DFT results

| Formula | Symmetry | Case | Method | Remark | Result |
|---|---|---|---|---|---|
| monoclinic O₂Zr | - | As dopant on a Zr site (As_{Zr}) | DD-RSH-CAM | this method missed its lab check | (1-/1+) CTL above the VBM 3.08 eV; (1-/1+) CTL below the CBM 3.21 eV |
| α-Al2O3 | R-3c | interstitial Ni, in its lowest form at each charge | DD-r²SCAN | not checked against measurements | (1+/2+) CTL above the VBM 6.01 eV; linear pressure coefficient of ε(+2/+1) − E_VBM -6 meV/GPa; pressure coefficient of the depth of the (+2/+1) charge transition level below the conduction band edge 56 meV/GPa |
| Si2N2O | Cmc21 | vacancy of Si, net spin 1 μB at charge +1 and 0 μB at charge 0 | DD-r²SCAN | - | (0/1+) CTL above the VBM 2.17 eV; (0/1+) CTL below the CBM 5.88 eV |
| Ta_Mo–V_Se complex in free-standing monolayer 2H-MoSe₂ | - | - | DFT-HSE06 | such values missed their lab check | (1-/0) CTL above the VBM 0.59 eV; (1-/0) CTL below the CBM 1.39 eV; position of the 0/-1 defect transition level relative to E_vac -5.13 eV |
| HfZrO4 | P-1 | As on O's site, an ordered alloy, on the 2i site with 1 Hf + 2 Zr + 1 O neighbours at a mean 2.20 Å | G0W0 from r²SCAN + r²SCAN relaxation energies | the host's gap may be too narrow; not converged with the cell's size; not checked against measurements | (1+/3+) CTL above the VBM 2.80 eV; (1-/1+) CTL above the VBM 3.60 eV |
| 4H-CSi | - | Ir dopant on a Si site (Ir_{Si}), h configuration on the Si sublattice, M(q = +1) = 0 μ_B, M(q = 0) = 1 μ_B | DFT-HSE06 | - | (0/1+) CTL above the VBM 1.77 eV; (0/1+) CTL below the CBM 1.37 eV |
| Al₇BN₈ | Cm, monoclinic | Y dopant on an Al site (Y_{Al}), atomically ordered alloy, substitution at the 4b Wyckoff site, 4 neighbouring N atoms, average site–N distance 1.90 Å | G0W0 from r²SCAN + r²SCAN relaxation energies | the carriers may be the host's own; a charge may not be stable; less sure for a partly filled d or f shell; the host's gap may be too narrow; not converged with the cell's size; not checked against measurements | (1-/0) CTL above the VBM 5.04 eV; (2-/1-) CTL above the VBM 4.87 eV |
| an adatom of Te on free-standing monolayer 2H-WS2 | - | - | DFT-HSE06 | such values missed their lab check | (0/1+) CTL above the VBM -0.14 eV; (0/1+) CTL below the CBM 2.50 eV; position of the +1/0 defect transition level relative to E_vac -6.25 eV; (1-/0) CTL above the VBM 2.65 eV; (1-/0) CTL below the CBM -0.28 eV; position of the 0/-1 defect transition level relative to E_vac -3.47 eV |
| α-N₄Si₃ | P31c, trigonal | Ce dopant on a Si site (Ce_{Si}), substitutional on Wyckoff letter c (multiplicity 6), nitrogen coordination number 4, mean neighbour distance 1.74 Å | DD-RSH-CAM | less sure for a partly filled d or f shell; a charge may not be stable; the carriers may be the host's own; not checked against measurements | (3-/2-) CTL above the VBM 6.91 eV; (3-/2-) CTL below the CBM 0.34 eV; (4-/3-) CTL above the VBM 7.11 eV; (4-/3-) CTL below the CBM 0.14 eV |
| Ru_W–V_Se complex in free-standing monolayer 2H-WSe₂ | - | - | DFT-HSE06 | such values missed their lab check | (0/1+) CTL above the VBM 0.17 eV; (0/1+) CTL below the CBM 1.90 eV; position of the +1/0 defect transition level relative to E_vac -5.30 eV; (1-/0) CTL above the VBM 1.66 eV; (1-/0) CTL below the CBM 0.41 eV; position of the 0/-1 defect transition level relative to E_vac -3.81 eV |
| 1T-HfS₂ | P-3m1, trigonal | B dopant on a Hf site (B_{Hf}) | DFT-HSE06 | not checked against measurements | (1-/1+) CTL above the VBM 0.60 eV; (1-/1+) CTL below the CBM 1.24 eV |
| wurtzite AlN | P63mc | Y on Al's site next to a vacancy of Al, net spin 1 μB at charge -2 and 0 μB at charge -3, in a metastable form at charge -2 | DD-r²SCAN | - | (3-/2-) CTL above the VBM 3.20 eV; (3-/2-) CTL below the CBM 3.44 eV |
| wurtzite GaN | - | Ge dopant on a Ga site adjacent to the H interstitial (Ge_{Ga}–Hᵢ), total magnetic moment 1 μB for q = +1 and 0 μB for q = 0, metastable configuration at q = 0 | DD-r²SCAN | one charge is never the lowest (negative U); the pair isn't bound at some charges | (0/1+) CTL above the VBM 2.75 eV; (0/1+) CTL below the CBM 0.94 eV |
| monoclinic HfO₂ | P2₁/c, monoclinic | Re dopant on a Hf site (Re_{Hf}), spin-polarized, total moment 2 μB at charge state -1 and 3 μB at charge state -2 | DFT-r2SCAN | one charge is never the lowest (negative U); the spin is unsure; this method missed its lab check | (2-/1-) CTL above the VBM 4.33 eV; (2-/1-) CTL below the CBM 0.26 eV |
| Cr interstitial within a freestanding 2H-MoTe₂ monolayer | - | - | dielectric-dependent range-separated hybrid r²SCAN | the defect holds the carrier little better than the perfect sheet does; such values missed their lab check | (2-/1-) CTL above the VBM 2.29 eV; (2-/1-) CTL below the CBM -0.39 eV; position of the -1/-2 defect transition level relative to E_vac -3.11 eV |
| O₄SiZr | I4₁/amd, tetragonal | P dopant on a Zr site (P_{Zr}) | DD-RSH-CAM | a charge may not be stable; the carriers may be the host's own; this method missed its lab check | (2-/1-) CTL above the VBM 7.27 eV; (2-/1-) CTL below the CBM 0.71 eV; (3-/2-) CTL above the VBM 7.42 eV; (3-/2-) CTL below the CBM 0.55 eV |
| ordered Ga₀.₁₂₅Al₀.₈₇₅N | Cm, monoclinic | Fe dopant on a Ga site (Fe_{Ga}), chemically ordered alloy | DFT-HSE06 | less sure for a partly filled d or f shell; the host's gap may be too narrow; this method missed its lab check | (0/1+) CTL above the VBM 0.35 eV; (0/1+) CTL below the CBM 4.88 eV; (1-/0) CTL above the VBM 3.29 eV; (1-/0) CTL below the CBM 1.94 eV |
| diamond cubic Si | - | N interstitial (Nᵢ), total magnetic moment 1 μB for q = 0 and 0 μB for q = -1, metastable configuration at q = -1 | DD-r²SCAN | - | (1-/0) CTL above the VBM 1.06 eV; (1-/0) CTL below the CBM 0.09 eV |
| cubic Y2O3 | Ia-3 | Sn on Y's site, on the 8a site with 6 O neighbours at a mean 2.28 Å | G0W0 from r²SCAN + r²SCAN relaxation energies | the host's gap may be too narrow; not converged with the cell's size; not checked against measurements | (1-/1+) CTL above the VBM 4.28 eV |
| in-layer W interstitial in free-standing 2H Janus WSSe monolayer | - | - | r²SCAN+rVV10 | the same atoms are lower as another defect; such values missed their lab check | (0/1+) CTL above the VBM 0.01 eV; (0/1+) CTL below the CBM 1.84 eV; position of the +1/0 defect transition level relative to E_vac -5.65 eV |
| Se_In point defect in suspended monolayer InSe | - | - | r²SCAN+rVV10 | such values missed their lab check | (1-/0) CTL above the VBM 0.97 eV; (1-/0) CTL below the CBM 1.10 eV; position of the 0/-1 defect transition level relative to E_vac -5.30 eV; (2-/1-) CTL above the VBM 2.52 eV; (2-/1-) CTL below the CBM -0.45 eV; position of the -1/-2 defect transition level relative to E_vac -3.75 eV |
| MgAl2O4 spinel | Fd-3m | Mo on Al's site | r²SCAN with HSE06 band edges | less sure for a partly filled d or f shell; the host's gap may be too narrow | (1+/2+) CTL above the VBM 2.23 eV; (1+/2+) CTL below the CBM 4.95 eV; (0/1+) CTL above the VBM 3.38 eV; (0/1+) CTL below the CBM 3.81 eV; (1-/0) CTL above the VBM 6.56 eV; (1-/0) CTL below the CBM 0.62 eV |
| tetragonal rutile O₂Sn | - | Cu dopant on a Sn site (Cu_{Sn}), lowest-energy structure taken separately for each charge | DFT-HSE06 | the spin is unsure; not checked against measurements | (1-/0) CTL above the VBM 0.75 eV; linear pressure coefficient of ε(0/-1) − E_VBM -2 meV/GPa; pressure coefficient of the depth of the (0/-1) charge transition level below the conduction band edge 57 meV/GPa |
| free-standing 1T-PtSe₂ monolayer with an H interstitial inside the layer | - | - | rev-vdW-DF2 | such values missed their lab check | (1-/0) CTL above the VBM 0.99 eV; (1-/0) CTL below the CBM 0.31 eV; position of the 0/-1 defect transition level relative to E_vac -4.87 eV |
| C | Fd-3m | interstitial Mg | DD-RSH-CAM | the carriers may be the host's own; a lower state may be missing; this method missed its lab check | (1+/2+) CTL above the VBM 2.50 eV; (1+/2+) CTL below the CBM 3.05 eV; (0/1+) CTL above the VBM 3.20 eV; (0/1+) CTL below the CBM 2.35 eV |
| B4 OZn | - | Zn vacancy (V_{Zn}), spin-polarized, total moment 3 μB at charge state +1 and 2 μB at charge state 0 | HISS | this method missed its lab check | (0/1+) CTL above the VBM 0.87 eV; (0/1+) CTL below the CBM 2.59 eV |
| an extra Tl atom in amorphous Si3N4 | - | mean over cells' lowest sites | r²SCAN+rVV10 on r²SCAN geometries | not checked against measurements; a learned potential made the glass; the guest binds to a flaw of the glass in some cells; charge or spin leaves the guest in some cells; inside a band | (1+/2+) CTL above the VBM -0.22 eV |
| zinc-blende AlSb | - | Na dopant on an Al site (Na_{Al}) | DFT-HSE06 | spin-orbit coupling matters here, and is left out; may be too deep | (1-/0) CTL above the VBM 0.35 eV; (1-/0) CTL below the CBM 1.40 eV; (2-/1-) CTL above the VBM 0.72 eV; (2-/1-) CTL below the CBM 1.04 eV |
| Sn at the Ge site of monolayer GeSe in its puckered, phosphorene-type phase (free-standing) | - | - | dielectric-dependent range-separated hybrid r²SCAN | the defect holds the carrier little better than the perfect sheet does; an unsure charge correction; such values missed their lab check | (2-/0) CTL above the VBM 2.62 eV; (2-/0) CTL below the CBM 0.03 eV; position of the 0/-2 defect transition level relative to E_vac -2.89 eV |
| ordered Sc₀.₁₂₅Al₀.₈₇₅N | Cm, monoclinic | Mo dopant on an Al site (Mo_{Al}), atomically ordered alloy, substitution at the 2a Wyckoff site, 4 neighbouring N atoms, average site–N distance 1.91 Å | r²SCAN with HSE06 band edges | less sure for a partly filled d or f shell; a charge may not be stable; the host's gap may be too narrow | (2-/1-) CTL above the VBM 5.21 eV; (2-/1-) CTL below the CBM 0.13 eV |
| greenockite (CdS) | - | La dopant on a Cd site (La_{Cd}) | r²SCAN+rVV10 with HSE06 band edges + a hydrogenic model with r²SCAN's band mass | less sure for a partly filled d or f shell; this method missed its lab check | (0/1+) CTL above the VBM 2.20 eV; (0/1+) CTL below the CBM 0.03 eV |
| α-SnO | - | Er on Sn's site | DD-RSH-CAM + a hydrogenic model with r²SCAN's band mass | an unsure finite-size correction; the host's gap may be too wide; this method missed its lab check; 4f levels left out | (0/1+) CTL above the VBM 0.49 eV; (0/1+) CTL below the CBM 0.01 eV |